Calculated properties

Si(100)-(2×1), with one H on each dimer atom, then modified (H replaced by Br: 3.4 per nm²), recoil ejection of SiBr from the surface, kick along the outward normal to the group SiBr as a whole, which has 3 Si-Si bonds to the surface and whose Si lies 2.07 Å below the highest atom, 1.18 nm² cell at 0 K; r²SCAN molecular dynamics (remark: not checked against measurements; it's so stretched that it may come apart); estimated outward kinetic energy of the ejected SiBr after a recoil of 19.03 eV: 7.69 eV